[LAK on r2SCAN geometries] InGaZnO₄ (amorphous), In atom (bonded to 5 O; 2.96 Å from the defect) at an O vacancy holding two H (charge +2; as one H on metal and a hydroxyl; the missing O was bonded to 1 In, 1 Ga and 1 Zn; nearest metals Zn at 1.9 Å, Ga at 2.0 Å, In at 2.5 Å, Ga at 2.7 Å and Ga at 3.1 Å) (remark: such values missed their lab check, which had only other elements; a learned potential made the glass): indium-115 quadrupolar coupling C_Q = 171 MHz
[HSE06 on r2SCAN geometries] amorphous In-Ga-Zn oxide (In:Ga:Zn = 4:2:3), In atom (bonded to 6 O; 2.77 Å from the defect) at interstitial H (charge +1; as a hydroxyl; nearest metals In at 2.7 Å, Ga at 2.7 Å, In at 2.8 Å, In at 2.8 Å and Ga at 3.2 Å) (remark: such values missed their lab check, which had only other elements; a learned potential made the glass): indium-115 quadrupolar coupling C_Q = -217 MHz